Simulation summary

We ran DFT-LDA on monoclinic C$_{5}$H$_{4}$O$_{3}$ in #14 (pressure: 4 GPa) and found that its computed band gap is 3.27 eV.

When tetragonal HfRu$_{2}$Ge$_{2}$ in #139 is calculated with MS2 (remark: doubtful: it includes the strain energy of another functional's geometry), the energy of formation is -0.41 eV/atom.

When trigonal NiCuRb$_{2}$Cl$_{6}$ in #164 is calculated with mBEEF, the density of states within about 0.2 eV of the Fermi level is 0.487 states/eV per atom, the spin polarisation near the Fermi level is -100 % and the largest spin moment on one atom is 1.596 μB.

We ran PET-MAD-S 1.6 (machine-learned potential) on tetragonal Ir$_{4}$Ta$_{4}$CaBa$_{3}$ in #107 and found that its lowest optical phonon at the zone centre (negative if imaginary) is 56.89 cm⁻¹.

When Zr3SnSe6Te2 in P1 (at 1 GPa) is calculated with r²SCAN+D3(BJ), the volume is 27.1 Å³/atom.

When monoclinic HgAgF$_{5}$ in #12 (keeping the CuHgF$_{5}$ lattice) is calculated with SCAN+rVV10, the computed band gap is 0.00 eV.

We ran MACE-MPA-0 (machine-learned potential) on Ba2PtPdPb4 in Amm2 and found that its shear modulus (Hill average) is 13.85 GPa, its Young's modulus (Hill average) is 36.80 GPa, its Poisson's ratio (Hill average) is 0.328, its longitudinal speed of sound in a polycrystal is 2.343 km/s, its transverse speed of sound in a polycrystal is 1.185 km/s and its elastic Debye temperature is 127.9 K.

We ran rev-vdW-DF2 on orthorhombic GaBN$_{2}$ in #39 (pressure: 2 GPa) and found that its volume is 10.4 Å³/atom.